Simulation summary

We ran LAK on r2SCAN geometries on an O atom (of a hydroxyl; neighbours Ga at 1.90 Å (which has 4 O), Ga at 2.05 Å (5 O); H at 0.984 Å; 0.98 Å from the defect) at interstitial H (charge +1; as a hydroxyl; nearest metals Ga at 2.4 Å, Ga at 2.4 Å, Ga at 2.8 Å, Zn at 3.0 Å and Ga at 3.1 Å) in amorphous mixed oxide of indium, gallium and zinc in the atomic proportions 1:4:1 (remark: such values missed their lab check; a learned potential made the glass) and found that its electric quadrupole coupling constant C_Q of the O-17 nucleus is -5.75 MHz and its asymmetry parameter η of the electric field gradient tensor is 0.66.
When Cr on Ge's site in diamond-cubic Ge (Fd-3m) (at the measured lattice, charge 0, spin 1, about Td symmetry, nucleus: Ge with 3 Ge at 2.45 Å and 1 Cr at 2.48 Å, 2.48 Å from the atom with the most spin, mean of 4 alike) is calculated with PBEsol on HSE06 geometries (remark: may be spin-contaminated), the net spin within the atom's Voronoi cell is -0.087 electrons.
When a Si atom (bonded to 3 O at 1.56 to 1.66 Å and 1 F at 1.66 Å; bonded to the added F; 0.6 Å into the amorphous HfO2 from the SiO2/HfO2 interface nearest the channel's upper face) at an O vacancy with added F (charge +1; at the SiO2/HfO2 interface nearest the channel's upper face) in a stack of HfO2/SiO2 doped with La on (001)-oriented Si is calculated with HSE (remark: one small model of the interface), the ground-state Si partial charge from intrinsic atomic orbitals is 1.80 e.
When the reaction ZrF4* + SiCl3* → ZrF3* + SiCl3F* on Si-terminated ZrSi2(021) (axes c < a < b) is calculated with optB88-vdW//rev-vdW-DF2 (remark: the same calculation in rev-vdW-DF2 missed its lab check; further bonds break past the saddle), the energy barrier measured from the isolated adsorbed reactants is 1.16 eV.